Task: estimate the RPBE + dilute-defect thermodynamics result for antisite Ni on the Al sublattice in Ni2Al3 [No. 164] (the 2d Al site) (remark: not checked against measurements).
Answer: effective E_f of the defect in stoichiometric material at low T 2.23 eV

Q: What does B2GP-PLYP-D3(BJ)//ωB97X-D3(BJ) give for the gas-phase dissociation Si(OMe)(OEt) → Si(OMe) + OEt (remark: not checked against measurements; a structure keeps a stray imaginary mode)?
A: The dissociation energy at 0 K is 4.75 eV.